Computed values

Formula & Space group & Case & Functional & Remark & Result & experiment \\
\hline
CaYIr$_3$Rh & R3m, rhombohedral & - & r²SCAN & - & heat of formation -0.70 eV per atom & - \\
LiAl$_2$ & Fm$\bar{3}$m, cubic & - & GW (G₀W₀@PBE) & - & computed bandgap 0.00 eV & - \\
Ca$_3$PBr$_3$ & Pm$\bar{3}$m, cubic & -1.5% uniaxial strain along [001] & r²SCAN & without LO-TO splitting & highest phonon wavenumber at q = 0 (without LO–TO splitting) 250 cm^-1 & - \\
IrNi$_4$Zn$_5$ & P4/mmm, tetragonal & - & HSE & - & computed bandgap 0.00 eV & - \\
WCo$_2$Ga & P4/mmm, tetragonal & - & HSE & - & mean atomic volume 12.0 Å³ per atom & - \\
Mg3ZnSe4 & Amm2 & -2% biaxial strain in the (010) plane & WC & - & computed lowest direct band-gap energy E$_{dir}$ 2.045 eV & - \\
GeSe$_2$ & I$\bar{4}$2d, tetragonal & +3% biaxial strain in the (110) plane, other dimensions held & HSE & - & computed bandgap 2.74 eV & unstrained GeSe2 (amorphous): optical gap 2.25 eV \\
Rb$_2$Te & P4/nmm, tetragonal & - & GGA-PBEsol & - & mean atomic volume 45.7 Å³ per atom & - \\